| compound | space group | theory | result |
|---|---|---|---|
| Sr2Fe2O5 | Pbam | r2SCAN+U | per-atom electron population of the occupied Fe(3d) states 5.7; mean energy of the filled iron 3d states measured from the valence band edge -5.11 eV; per-atom electron population of the occupied O(2p) states 5.2; mean energy of the filled oxygen 2p states measured from the valence band edge -2.18 eV |
| Cs2CoVSe4 | Fddd | r2SCAN+rVV10 | per-atom electron population of the occupied Cs(5p) states 6.0; mean energy of the filled cesium 5p states measured from the valence band edge -8.91 eV; per-atom electron population of the occupied Co(3d) states 7.6; mean energy of the filled cobalt 3d states measured from the valence band edge -2.50 eV; per-atom electron population of the occupied V(3d) states 3.8; mean energy of the filled vanadium 3d states measured from the valence band edge -2.67 eV |
| C6H12CuN2O4 | P21/c | r2SCAN+rVV10 | per-atom electron population of the occupied N(2p) states 3.5; mean energy of the filled nitrogen 2p states measured from the valence band edge -5.69 eV; per-atom electron population of the occupied H(1s) states 0.6; mean energy of the filled hydrogen 1s states measured from the valence band edge -5.69 eV; per-atom electron population of the occupied Cu(3d) states 9.3; mean energy of the filled copper 3d states measured from the valence band edge -2.05 eV |
| Ti3Nb3Ge4 | Amm2 | r2SCAN | per-atom electron population of the occupied Ti(3d) states 3.0; DOS-weighted average of E − E_F over occupied Ti 3d states -1.86 eV; per-atom electron population of the occupied Nb(4d) states 4.3; DOS-weighted average of E − E_F over occupied Nb 4d states -2.15 eV; per-atom electron population of the occupied Ge(4s) states 1.3; DOS-weighted average of E − E_F over occupied Ge 4s states -9.58 eV |
| KCaIBr2 | Cmcm | r2SCAN+rVV10 | per-atom electron population of the occupied K(3p) states 6.0; mean energy of the filled potassium 3p states measured from the valence band edge -12.74 eV; per-atom electron population of the occupied I(5p) states 5.7; mean energy of the filled iodine 5p states measured from the valence band edge -1.22 eV; per-atom electron population of the occupied Br(4p) states 5.8; mean energy of the filled bromine 4p states measured from the valence band edge -1.93 eV |
| La6CuIn2 | P-62m | r2SCAN | per-atom electron population of the occupied In(5s) states 1.2; DOS-weighted average of E − E_F over occupied In 5s states -5.21 eV; per-atom electron population of the occupied In(5p) states 2.1; DOS-weighted average of E − E_F over occupied In 5p states -1.24 eV |
| Pd6SnSb2 | P-62m | r2SCAN | per-atom electron population of the occupied Sb(5s) states 1.6; DOS-weighted average of E − E_F over occupied Sb 5s states -10.27 eV; per-atom electron population of the occupied Sb(5p) states 3.2; DOS-weighted average of E − E_F over occupied Sb 5p states -4.68 eV |
| Nb6MoPt | I4/mmm | r2SCAN | per-atom electron population of the occupied Nb(4d) states 4.2; DOS-weighted average of E − E_F over occupied Nb 4d states -2.10 eV; per-atom electron population of the occupied Mo(4d) states 5.3; DOS-weighted average of E − E_F over occupied Mo 4d states -2.10 eV; per-atom electron population of the occupied Pt(5d) states 8.7; DOS-weighted average of E − E_F over occupied Pt 5d states -4.50 eV |
| LaNiRhSi2 | P4/nmm | r2SCAN | per-atom electron population of the occupied Rh(4d) states 8.3; DOS-weighted average of E − E_F over occupied Rh 4d states -3.18 eV; per-atom electron population of the occupied Si(3p) states 2.8; DOS-weighted average of E − E_F over occupied Si 3p states -3.45 eV |
| SmRu2CP | Cmcm | r2SCAN | per-atom electron population of the occupied Sm(5d) states 2.2; per-atom electron population of the occupied Ru(4d) states 7.2; DOS-weighted average of E − E_F over occupied Ru 4d states -3.24 eV; per-atom electron population of the occupied C(2p) states 3.0; DOS-weighted average of E − E_F over occupied C 2p states -4.54 eV; per-atom electron population of the occupied P(3p) states 3.5 |
| RbAgMn2Br6 | C2/c | r2SCAN+U+rVV10 | per-atom electron population of the occupied Br(4p) states 5.6; mean energy of the filled bromine 4p states measured from the valence band edge -1.85 eV |
| Sr2CaRuO6 | P21/c | r2SCAN | per-atom electron population of the occupied Ru(4d) states 5.4; DOS-weighted average of E − E_F over occupied Ru 4d states -4.89 eV; per-atom electron population of the occupied O(2p) states 5.1; DOS-weighted average of E − E_F over occupied O 2p states -2.49 eV |